CaV3O8 (P-1) by r2SCAN+U => formation energy -2.6 eV per atom
calcium gallium sulfide (P21/c) by HSE06 => formation energy -1.3 eV per atom
ordered Al2CSe0.5S0.5 (I-4) by HSE06 => formation energy -0.6 eV per atom
Ag3O (P-31m) by r2SCAN => formation energy -0.1 eV per atom
Sc4AsS3 (Cmmm) by r2SCAN => formation energy -2.0 eV per atom
KAuSn (C2/m) by r2SCAN => formation energy -0.4 eV per atom
HfTi2N4 (Fd-3m) by r2SCAN => formation energy -1.6 eV per atom
Hf2ZrC2 (R-3m) by r2SCAN => formation energy -0.9 eV per atom
ZnNiF6 (R-3) by r2SCAN+rVV10 => formation energy -2.1 eV per atom
Sr3Cu4As4 (P-3m1) by r2SCAN => formation energy -0.7 eV per atom
PdSbAs (P213) by r2SCAN => formation energy -0.3 eV per atom
NaPd2In4 (P4/mmm) by r2SCAN => formation energy -0.4 eV per atom
GaTiTaO6 (Pna21) by r2SCAN => formation energy -2.9 eV per atom
BaCa2UN4 (Fmm2) by r2SCAN => formation energy -1.3 eV per atom
Mn4Co5Ga (P4/mmm) by r2SCAN => formation energy -0.1 eV per atom
BaSbO2Br (Cmcm) by r2SCAN+rVV10 => formation energy -2.3 eV per atom
Fe3Rh5 (Cmmm) by r2SCAN => formation energy -0.1 eV per atom
In2Zr3Te6 (C2/m) by r2SCAN => formation energy -0.8 eV per atom
Nb2MnFe3 (P63/mmc) by r2SCAN => formation energy 0.0 eV per atom
LaNi3Rh2 (Cmmm) by r2SCAN => formation energy -0.3 eV per atom
Hf2TlC MAX phase by r2SCAN => formation energy -0.7 eV per atom
ordered Cd0.5Zn0.5Te0.25Se0.75 (C2) by r2SCANh => formation energy -0.8 eV per atom
Pt2In (I41/amd) by r2SCAN => formation energy -0.5 eV per atom
cubic Pb2ScTaO6 (Fm-3m) by HSE06 => formation energy -2.4 eV per atom